amorphous SiO2 film surface with an areal OH density of 4.1/nm², reaction [C4H9O3P]H* + Mo(NtBu)2(NMe2)2 → [C4H9O3P]Mo(NtBu)2(NMe2)* + HNMe2 (Mo(NtBu)2(NMe2)2 = bis(tert-butylimido)bis(dimethylamido)molybdenum) at a full inhibitor layer of butylphosphonic acid (bound by BuPO3H2 + OH* → PC4H10O3* + H2O; 3.4 per nm²), less one molecule per cell,, at a gas pressure of 10 Pa, in a 1.45 nm² simulation cell; transition-state theory on ωB97M-V//r2SCAN+rVV10 (remark: not checked against measurements; a lower path may exist; from a constrained structure, not a true saddle; one patch of a glass that a learned potential made; the slab has a lower form; the top may be a constrained point on the way into the layer; with estimated vibrations); Arrhenius activation energy of the reaction from the adsorbed state (250 °C) 0.41 eV; log10 of the rate constant of the reaction from the adsorbed state in s⁻¹ (250 °C) 3.8; log10 of the reaction probability per collision (250 °C) -5.3
TiN (titanium(III) nitride) in Fm-3m, (100) biaxial tension, equal in-plane strains, zero out-of-plane normal stress; RPBE (remark: past the first instability in r2SCAN); mean in-plane true stress (at 6% biaxial strain) 24.6 GPa; mean in-plane true stress (at 8% biaxial strain) 28.7 GPa; mean in-plane true stress (at 10% biaxial strain) 31.7 GPa; mean in-plane true stress (at 12% biaxial strain) 33.5 GPa; mean in-plane true stress (at 14% biaxial strain) 34.2 GPa; mean in-plane true stress (at 16% biaxial strain) 34.3 GPa
diamond cubic Si in Fd-3m, interstitial Cu, charge +1; PBEsol; on-site force constant of Cu (in any direction) 2.7 eV/Å²
non-crystalline InGaZnO4, O atom (bonded to 2 Ga and 1 Zn; 3.66 Å from the defect) at interstitial H (charge -1; as a hydroxyl; nearest metals Ga at 2.4 Å, Ga at 2.5 Å, Zn at 2.8 Å, Ga at 2.9 Å and Ga at 3.1 Å); LAK on r2SCAN geometries (remark: such values missed their lab check; a learned potential made the glass; metals trap two of the electrons, and in HSE06 such forms are almost never as stable as charge +1); quadrupole coupling C_Q of ¹⁷O 5.31 MHz
anatase TiO2 co-doped with 1 Be on Ti and 2 F on O sites per 16 formula units, most favorable arrangement found, no external stress; HSE06 on r2SCAN+rVV10 geometries (remark: the same calculation in r2SCAN+rVV10 missed its lab check; the rutile cell is partly reconstructed; the rutile cell can't hold a distortion that may lower it; these methods wrongly put other TiO2 phases below rutile); energy relative to the rutile phase -55.5 meV per formula unit
the reaction MoO(NH)Cl* → MoOCl* + NH* on Mo/N-terminated β-Mo2N(001); r2SCAN+rVV10//rev-vdW-DF2 (remark: this method puts whole depositions too far uphill); reaction energy (each species adsorbed separately) -0.40 eV
clean Ru(0001) surface, reaction BuSH → SBu* + H* (by S-H scission; BuSH = butanethiol), 1.01 nm² supercell; RPBE//r2SCAN+rVV10 (remark: r2SCAN+rVV10 missed its lab check on barriers); activation barrier (from the adsorbed state) 0.14 eV; transition-state energy (relative to the separated reactants) -0.26 eV
monoclinic HfO2(010) between TiN(001) electrodes, Ti atom (bonded to 5 N at 2.02 to 2.20 Å and 1 F at 2.17 Å; bonded to the added F; in the electrode's outer plane) at F on O's site (2.1 Å into the monoclinic HfO2(010) from the electrode's outer plane) in a stack; LAK ΔSCF on r2SCAN geometries (remark: atoms' shifts narrowly missed their lab check; one small model of the interface; the stack has a lower, rebuilt form; includes a wider rearrangement of the stack; atoms move off their sites); core-level Ti 2p binding-energy shift (relative to the same atom without the defect) -0.12 eV
the gas-phase dissociative electron attachment e⁻ + i-C3F7 → C3F6 + F⁻, parent molecule: heptafluoroisopropyl radical; ωB97M-V//ωB97X-D3(BJ) (remark: not checked against measurements); thermochemical threshold energy at 0 K -0.50 eV
F_Mo in Mo(111) (site depth 2.5 Å), off-site relaxation of F; RPBE on rescaled rev-vdW-DF2 geometries (remark: the same calculation in rev-vdW-DF2 missed its lab check on pure metals; a host atom moved far off its site; metastable, as a structure with a displaced host atom lies over 1 eV lower); substitution energy (F taken from gaseous HF minus ½ H2, Mo returned to solid Mo) 3.91 eV; segregation energy (from the like site 5.2 Å deep, negative if this site is favored) -0.23 eV
SiO_ads → O_ads + Si_ads on RhAl(110), Al/Rh-terminated; RPBE//rev-vdW-DF2; activation barrier from the adsorbed reactant 0.81 eV; energy of the transition state relative to the gas-phase reactant -1.38 eV
gaseous Mn(nacnac)2, nacnac: N,N'-dimethyl-2,4-pentanediiminato; r2SCAN-D4//PBE0-D3(BJ); energy of the quartet relative to the sextet 38.5 kJ/mol
CoSi2 (cobalt disilicide), open ledge with line direction [11-2] on the (111)-oriented surface, fluorite structure, unreconstructed, terraces terminated by a complete Si-Co-Si trilayer, single-layer step, from vicinal (375) with terrace width 9.4 Å, third most stable edge termination in PBEsol at mid-range chemical potentials, lowest-coordinated atom 4-fold Co, Si deficit of 1 per period relative to bulk plus terraces; r2SCAN+rVV10 on rescaled PBEsol geometries (remark: such dipoles came out smaller than the few measured ones); step dipole moment per period (positive if it lowers the work function) 0.867 D
Ag_6 cluster on the clean ZrN(100) surface, lowest-energy structure found, unreacted with the surface; PBEsol (remark: the same calculation in r2SCAN+rVV10 missed its lab check; a larger cell may hold a lower, longer shape); binding energy per atom against isolated adatoms (positive if bound) 0.46 eV; energy to detach one atom as an isolated adatom 0.80 eV; energy per atom relative to the bulk metal 0.69 eV; binding energy per atom against free atoms (positive if bound) 2.40 eV; energy to split into adsorbed clusters of 4 and 2 atoms 1.06 eV; energy to split into adsorbed clusters of 3 and 3 atoms 1.50 eV
4-layer MoSe2 with AbA CaC AbA BaB stacking, stacking listed bottom to top, anions in uppercase; HSE06-D3(BJ) on r2SCAN+rVV10 geometries (remark: not checked against measurements); electrostatic potential step (vacuum above minus below) -0.9 mV; out-of-plane 2D polarization (positive upward) -0.008 pC/m
gaseous HfCl3(OPh), name: trichloro(phenoxo)hafnium; ωB97M-V//ωB97X-D3(BJ); change in the cation's energy on relaxing from the neutral's geometry -0.42 eV; change in the anion's energy on relaxing from the neutral's geometry -0.87 eV